wurtzite gallium(III) nitride, (Mn<sub>Ga</sub>–Cd<sub>Ga</sub>) defect complex, charge 0, spin 3/2, about Cs symmetry, nucleus: Ga with 4 N at 1.94 to 1.95 Å, 3.22 Å from the atom with the most spin, mean of 2 alike by HSE (remark: the isotropic part lacks core polarization) -> smallest-magnitude principal value of the ⁶⁹Ga hyperfine tensor 16.9 MHz, intermediate-magnitude principal value of the ⁶⁹Ga hyperfine tensor 18.1 MHz, ⁶⁹Ga A-tensor eigenvalue of largest magnitude 22.5 MHz